DFT-HSE06 run on NiGe (nickel germanide) [P4/nmm, #129], (001) surface, 9.6 Å film (remark: doubtful: it includes the strain energy of another functional's geometry) finished: surface formation energy = 1.49 J/m2
DFT (LDA) run on Sn₇Y₃ [Cmmm, #65], (100) surface, 4.4 Å film (remark: doubtful: it includes the strain energy of another functional's geometry) finished: surface formation energy = 0.98 J/m2